Simulation summary

r2SCAN gives cubic AlNi₂Ru in Fm3̄m (at the lattice parameters of MnNi₂Al) a calculated bandgap of 0.00 eV.